a-In–Ga–Zn–O with cation ratio In:Ga:Zn = 2:1:2, In atom (neighbours O at 2.10, 2.13, 2.13, 2.14 and 2.15 Å; nearest metal Zn at 2.97 Å), defect-free, quenched sample 3 | LAK ΔSCF on r2SCAN geometries (remark: not checked against measurements; a learned potential made the glass) | In 3d core-level shift (CLS) from the mean In binding energy in the pristine film: -0.25 eV
reduced-density amorphous InGaZnO₄ (ρ = 5.53 g cm⁻³), In atom (with a share of the trapped electrons; neighbours O at 2.15, 2.15, 2.15 and 2.47 Å; nearest metal In at 2.75 Å; 2.03 Å from the defect) at an O vacancy (charge 0; the missing O was bonded to 2 In and 1 Ga; nearest metals In at 1.5 Å, In at 2.0 Å, Ga at 2.9 Å, Ga at 3.2 Å and In at 3.2 Å) | r2SCAN ΔSCF (remark: not checked against measurements; a learned potential made the glass) | In 3d core-level shift (CLS) from the mean In binding energy in the pristine film: -0.19 eV
a-In–Ga–Zn–O with cation ratio In:Ga:Zn = 4:1:1, In atom (neighbours O at 2.05, 2.09, 2.19, 2.19, 2.20 and 2.26 Å; nearest metal Zn at 3.03 Å), defect-free, quenched sample 3 | LAK ΔSCF on r2SCAN geometries (remark: not checked against measurements; a learned potential made the glass) | In 3d core-level shift (CLS) from the mean In binding energy in the pristine film: -0.49 eV
amorphous In-Ga-Zn oxide (In:Ga:Zn = 5:1:3), In atom (neighbours O at 2.17, 2.19, 2.23, 2.25 and 2.35 Å; H at 1.82 Å; nearest metal Zn at 3.08 Å; 1.82 Å from the defect) at an O vacancy holding two H (charge 0; as two H on metals; the missing O was bonded to 2 In and 1 Zn; nearest metals In at 2.1 Å, In at 2.1 Å, Zn at 2.2 Å, In at 3.2 Å and Zn at 3.2 Å) | r2SCAN ΔSCF (remark: not checked against measurements; a learned potential made the glass) | In 3d core-level shift (CLS) from the mean In binding energy in the pristine film: 0.06 eV
amorphous ternary oxide containing indium and gallium in a mole ratio of 1 to 1, In atom (with a share of the trapped electrons; neighbours O at 2.08, 2.11 and 2.26 Å; nearest metal Ga at 2.65 Å; 3.22 Å from the defect) at interstitial H (charge -1; as a hydroxyl; nearest metals Ga at 2.5 Å, Ga at 2.5 Å, Ga at 2.5 Å, In at 2.5 Å and Ga at 3.1 Å) | HSE06 ΔSCF on r2SCAN geometries (remark: not checked against measurements; a learned potential made the glass; metals trap two of the electrons, and in HSE06 such forms are almost never as stable as charge +1; includes a lasting rearrangement of the glass; without the cell's charged background, about 0.2 eV higher per unit of positive charge) | In 3d core-level shift (CLS) from the mean In binding energy in the pristine film: -0.36 eV
a-In–Ga–Zn–O with cation ratio In:Ga:Zn = 2:2:1, In atom (with a share of the trapped electrons; neighbours O at 2.12, 2.16, 2.23, 2.29 and 2.41 Å; nearest metal In at 2.87 Å; 3.69 Å from the defect) at interstitial H (charge -1; as a hydroxyl; nearest metals Ga at 2.6 Å, In at 2.6 Å, Ga at 2.6 Å, In at 2.7 Å and Ga at 3.1 Å) | r2SCAN ΔSCF (remark: not checked against measurements; a learned potential made the glass; it may ionize in a larger cell; metals trap two of the electrons, and in HSE06 such forms are almost never as stable as charge +1; without the cell's charged background, about 0.2 eV higher per unit of positive charge) | In 3d core-level shift (CLS) from the mean In binding energy in the pristine film: -0.08 eV
bixbyite In₂O₃ in Ia-3, Zr at the In position, charge +1, on the In site with 6 O at 2.13 to 2.23 Å, atom: In with 6 O at 2.16 to 2.24 Å, 3.4 Å from the defect | PBEsol ΔSCF on r2SCAN geometries (remark: such values missed their lab check, which had only other elements) | In 3d core-level shift relative to the same site in the perfect crystal: 0.42 eV | In 3d binding energy minus its site-averaged value in the defect-free lattice: 0.38 eV
InP, Sb at the In position, charge +2, atom: In with 4 P at 2.54 to 2.63 Å, 4.2 Å from the defect | r2SCAN ΔSCF (remark: such values missed their lab check, which had only other elements; one k-point can split like atoms by about 0.3 eV) | In 3d core-level binding energy shift from the defect-free crystal: 0.55 eV | initial-state term of ΔEB(In 3d) (defective minus perfect crystal): 0.56 eV | screening contribution to the In 3d binding-energy shift with respect to the pristine crystal: -0.01 eV
amorphous In-Zn oxide (In:Zn = 1:1), In atom (neighbours O at 2.08, 2.18, 2.22 and 2.24 Å; H at 1.80 Å; nearest metal Zn at 3.00 Å; 1.8 Å from the defect) at an O vacancy holding two H (charge 0; as two H on metals; the missing O was bonded to 2 In and 1 Zn; nearest metals Zn at 1.9 Å, In at 2.0 Å, In at 2.1 Å, In at 3.1 Å and In at 3.4 Å) | LAK ΔSCF on r2SCAN geometries (remark: not checked against measurements; a learned potential made the glass; includes a lasting rearrangement of the glass) | In 3d core-level shift (CLS) from the mean In binding energy in the pristine film: 0.17 eV
SiO₂ on InGaZnO₄ (both amorphous), In atom (bonded to 4 O at 1.95 to 2.20 Å; 3.1 Å from the defect's centre; 0.7 Å into the amorphous SiO2 from the interface) at an O vacancy with added H (charge +3; 1.2 Å into the amorphous InGaZnO4 from the interface) in a stack | HSE06 ΔSCF (remark: atoms' shifts narrowly missed their lab check; one small model of the interface; includes a wider rearrangement of the stack; atoms move off their sites; the passivant doesn't stay bonded at the defect) | EB(In 3d, with defect) − EB(In 3d, same atom without defect): 1.60 eV
amorphous In-Zn oxide (In:Zn = 2:1), In atom (neighbours O at 2.10, 2.13, 2.15, 2.17, 2.27 and 2.62 Å; nearest metal Zn at 2.76 Å), defect-free, quenched sample 1 | HSE06 ΔSCF on r2SCAN geometries (remark: not checked against measurements; a learned potential made the glass) | In 3d core-level shift (CLS) from the mean In binding energy in the pristine film: -0.06 eV
amorphous ternary oxide containing indium and zinc in a mole ratio of 1 to 2, metal atom (of those within 4 Å) whose 1s level changes most at interstitial H (charge +1) | LAK ΔSCF on r2SCAN geometries (remark: not checked against measurements; a learned potential made the glass; without the cell's charged background, about 0.2 eV higher per unit of positive charge) | mean In 3d core-level binding-energy shift over 4 In sites (relative to the In mean in the defect-free film): 0.23 eV | minimum In 3d core-level binding-energy shift over 4 In sites (relative to the In mean in the defect-free film): 0.00 eV | Eb(In 3d, highest of 4 In sites) − Eb(In 3d, defect-free film mean): 0.47 eV
a-In–Ga–Zn–O with cation ratio In:Ga:Zn = 2:1:3, In atom (neighbours O at 2.09, 2.10, 2.12, 2.19, 2.30 and 2.30 Å; nearest metal Zn at 3.03 Å; 2.33 Å from the defect) at interstitial H (charge +1; as a hydroxyl; nearest metals In at 2.3 Å, Zn at 2.5 Å, In at 2.6 Å, Zn at 3.0 Å and In at 3.1 Å) | LAK ΔSCF on r2SCAN geometries (remark: not checked against measurements; a learned potential made the glass; without the cell's charged background, about 0.2 eV higher per unit of positive charge) | In 3d core-level shift (CLS) from the mean In binding energy in the pristine film: -0.53 eV
Al₂O₃ on InGaZn₄O₇ (both amorphous), In atom (bonded to 6 O at 2.11 to 2.28 Å; 3.4 Å into the amorphous InGaZn4O7 from the interface) in a stack | r2SCAN ΔSCF on HSE06 geometries (remark: atoms' shifts narrowly missed their lab check; one small model of the interface) | In 3d BE shift (reference: mean peak position inside the amorphous InGaZn₄O₇ film): -0.67 eV
amorphous ternary oxide containing indium and gallium in a mole ratio of 1 to 2, In atom (neighbours O at 2.12, 2.15, 2.19, 2.20 and 2.35 Å; H at 1.97 Å; nearest metal Ga at 3.02 Å; 1.97 Å from the defect) at an O vacancy holding two H (charge 0; as two H on metals; the missing O was bonded to 1 In and 2 Ga; nearest metals Ga at 1.9 Å, In at 2.4 Å, In at 3.1 Å, Ga at 3.3 Å and Ga at 3.4 Å) | r2SCAN ΔSCF (remark: not checked against measurements; a learned potential made the glass; includes a lasting rearrangement of the glass) | In 3d core-level shift (CLS) from the mean In binding energy in the pristine film: -0.49 eV
a-In–Ga–Zn–O with cation ratio In:Ga:Zn = 3:1:1, In atom (neighbours O at 2.03, 2.15, 2.16, 2.16, 2.38 and 2.55 Å; nearest metal Zn at 3.00 Å; 2.77 Å from the defect) at interstitial H (charge +1; as a hydroxyl; nearest metals In at 2.6 Å, In at 2.6 Å, In at 2.8 Å, In at 2.9 Å and In at 3.1 Å) | r2SCAN ΔSCF (remark: not checked against measurements; a learned potential made the glass; without the cell's charged background, about 0.2 eV higher per unit of positive charge) | In 3d core-level shift (CLS) from the mean In binding energy in the pristine film: 0.08 eV